Calculated properties

## AlAuZn$_{2}$S$_{4}$ [I$\bar{4}$2m]
r2SCAN results
ΔH$_{f}$: -0.85 eV per atom